{"formula": "NiMgO2", "sg": "R-3m", "xc": "DFT (LDA)", "net magnetization [μB per atom]": 0.50}
{"formula": "AuCo4In3", "sg": "P-6m2", "xc": "DFT (LDA)", "net magnetization [μB per atom]": 0.83}